formula, symmetry, case, functional, remark, surface energy σ [J/m²]
Sc4Rh2AuCu (10-10), R-3m, d_slab = 4.0 Å, SOGGA, doubtful: it includes the strain energy of another functional's geometry, 1.66
FeCo5Al4 (110), P4/mmm, d_slab = 8.0 Å, r2SCAN meta-GGA, doubtful, 2.40
TiPdZn2, F-43m, "(110) surface, 6.5 Å film", r2SCAN meta-GGA, -, 1.65
MgPbS2 (11-20), R-3m, d_slab = 3.9 Å, r2SCAN meta-GGA, -, 0.27